Compound & Symmetry & Functional & Calculated min. direct gap [eV] \\
\hline
rhombohedral Ba$_2$Ca$_2$P$_2$Te & R$\bar{3}$m & HSE & 2.29 \\
orthorhombic Tl$_2$Pt$_3$S$_4$ & Fmmm & HSE & 1.75 \\
LT-lithium cobalt oxide & - & GGA-PBE & 1.08 \\
Sr2IrNbO6 & C2/m & HSE & 2.76 \\